First-principles data

bare Rh(111) surface, ordered monolayer of C6H6O (R-OH → RO* + ½ H2, R = phenyl), 4.6 × 10¹⁴ molecules/cm², 2 per cell by rev-vdW-DF2 (remark: this kind of calculation missed its lab check; such tilts were far too large) -> tail tilt ⟨θ⟩ from the surface normal 33.5 deg
clean rutile TiO$_{2}$ (110) surface, ordered monolayer of the carboxylic acid C13H10O2 (R-COOH → RCOO* + H*, R = biphenyl-4-yl, H* on a surface anion), 5.23 × 10¹⁴ molecules/cm², 2 per cell by rev-vdW-DF2 (remark: this kind of calculation missed its lab check; sensitive to the slab's thickness; such tilts were far too large; not every molecule is bonded to the surface; protons moved, so the layer isn't quite the equation's product) -> tail tilt ⟨θ⟩ from the surface normal 1 deg